{"formula": "SrMgInSn2", "sg": "I-4m2", "xc": "r²SCAN", "nearest-neighbour bond length d(In–Sn) [Å]": 2.97, "nearest-neighbour bond length d(Mg–Sn) [Å]": 2.97, "nearest-neighbour bond length d(Sr–Sn) [Å]": 3.60}
{"formula": "Hf4MnRu3", "sg": "Pmmm", "xc": "r²SCAN", "plasma frequency [eV]": 4.48, "root-mean-square Fermi velocity [×10⁵ m/s]": 6.41, "ρλ [×10⁻¹⁶ Ω m²]": 16.8, "ħω_p,min [eV]": 3.97, "ωp,max [eV]": 4.76, "product of resistivity and electron mean free path along the most favourable axis [×10⁻¹⁶ Ω m²]": 14.8}
{"formula": "CoW2Cl10", "sg": "Cc", "xc": "r²SCAN+U+rVV10", "mean net atomic charge of Co from Bader analysis [e]": 1.26, "mean net atomic charge of W from Bader analysis [e]": 2.08, "mean net atomic charge of Cl from Bader analysis [e]": -0.54}
{"formula": "K2P2O5F2", "sg": "C2/c", "xc": "r²SCAN", "F 2p electron count per atom (filled states)": 5.5, "DOS-weighted average of E − E_VBM over occupied F 2p states [eV]": -5.20}